Compound	System	Method	Remark	Thermochemical threshold energy at 0 K [eV]
gas-phase dissociative ionization e⁻ + GaF3(py) → GaF2(py)⁺ + F + 2 e⁻	py: pyridine	ωB97M-V//ωB97X-D3(BJ)	not checked against measurements	12.02
gas-phase dissociative ionization e⁻ + CH3C≡CH → CH3CC⁺ (rearranged) + H + 2 e⁻	parent molecule: propyne	PBE0-D3(BJ)//ωB97X-D3(BJ)	-	14.26
gas-phase dissociative electron attachment e⁻ + PCl2(SMe) → PCl2⁻ + SMe	-	CCSD(T)//ωB97X-D3(BJ)	not checked against measurements	1.03
the gas-phase ion-pair formation e⁻ + Ru(allyl)2(CO) → Ru(allyl)2⁻ + CO⁺ + e⁻	-	B2GP-PLYP-D3(BJ)//ωB97X-D3(BJ)	not checked against measurements	14.95
gas-phase dissociative electron attachment e⁻ + CF2=C=CF2 → C3F3 + F⁻	parent molecule: tetrafluoroallene	CCSD(T)//ωB97X-D3(BJ)	not checked against measurements	1.71
gas-phase dissociative ionization e⁻ + MoO2(NEt2) → MoO(NEt2) + O⁺ + 2 e⁻	-	ωB97M-V//ωB97X-D3(BJ)	not checked against measurements	20.27
the gas-phase dissociative ionization e⁻ + RhMeF2 → RhMeF⁺ + F + 2 e⁻	-	ωB97M-V//ωB97X-D3(BJ)	not checked against measurements	12.89
gas-phase dissociative electron attachment e⁻ + Ta(NEt2) → Ta⁻ + NEt2	-	r2SCAN-D4//ωB97X-D3(BJ)	not checked against measurements; an atom's spin-orbit lowering may be too small	3.43
the gas-phase dissociative electron attachment e⁻ + P(tBu)Cl2 → PCl2⁻ + tBu	-	ωB97M-V//ωB97X-D3(BJ)	not checked against measurements	1.16
gas-phase dissociative electron attachment e⁻ + Mg(NEt2)(OH) → Mg(OH)⁻ + NEt2	-	B2GP-PLYP-D3(BJ)//ωB97X-D3(BJ)	not checked against measurements	1.95
gas-phase dissociative ionization e⁻ + AlCl(NEtMe) → Al(NEtMe) + Cl⁺ + 2 e⁻	-	CCSD(T)//ωB97X-D3(BJ)	not checked against measurements	16.19
gas-phase electron-impact dissociative ionization TaI + e⁻ → I⁺ + Ta + 2e⁻	-	ωB97M-V//ωB97X-D3(BJ)	not checked against measurements; includes a large, rough spin-orbit shift; a ground state's spin is unsure; an atom's spin-orbit lowering may be too small	12.50
electron-impact cracking of FeBr2(CO) gas to FeBr(CO)⁺ + Br + 2e⁻	-	PBE0-D3(BJ)//ωB97X-D3(BJ)	not checked against measurements	11.11
gas-phase dissociative electron attachment e⁻ + SbCl2(OMe) → SbCl2 + OCH3⁻	-	ωB97M-V//ωB97X-D3(BJ)	not checked against measurements	1.59
polar dissociation of an isolated C3H6 molecule to CH3CCH2⁺ and H⁻ by electron impact	parent molecule: propene	PBE0-D3(BJ)//ωB97X-D3(BJ)	not checked against measurements	11.32
ionizing collision of an electron with a free MoCl2 molecule producing MoCl + Cl⁺ + 2e	-	CCSD(T)//ωB97X-D3(BJ)	not checked against measurements	16.82
gas-phase DEA reaction BFBr2 + e⁻ → BBr2⁻ + F	-	ωB97M-V//ωB97X-D3(BJ)	not checked against measurements	5.42
the gas-phase dissociative ionization e⁻ + AlH2(OSiH3) → AlH2 + SiH3O⁺ (rearranged) + 2 e⁻	-	r2SCAN-D4//ωB97X-D3(BJ)	not checked against measurements	11.94
the gas-phase dissociative ionization e⁻ + ReI3 → ReI2⁺ + I + 2 e⁻	-	r2SCAN-D4//ωB97X-D3(BJ)	not checked against measurements	10.51
electron-impact cracking of GeF3Br gas to GeF3⁺ + Br + 2e⁻	-	PBE0-D3(BJ)//ωB97X-D3(BJ)	not checked against measurements	13.51
the gas-phase dissociative ionization e⁻ + CoMe → Co + CH3⁺ + 2 e⁻	-	PBE0-D3(BJ)//ωB97X-D3(BJ)	not checked against measurements; the double hybrid and the other functionals disagree	12.34
electron-impact cracking of WSCl2 gas to WCl2⁺ + S + 2e⁻	-	PBE0-D3(BJ)//ωB97X-D3(BJ)	not checked against measurements; a ground state's spin is unsure	13.53
ionizing collision of an electron with a free NiOBr molecule producing NiO + Br⁺ + 2e	-	PBE0-D3(BJ)//ωB97X-D3(BJ)	not checked against measurements	14.87
electron-impact ion-pair formation from gas-phase CF3SO3H producing SO2(OH)⁻ and CF3⁺	parent molecule: trifluoromethanesulfonic acid	PBE0-D3(BJ)//ωB97X-D3(BJ)	not checked against measurements	8.74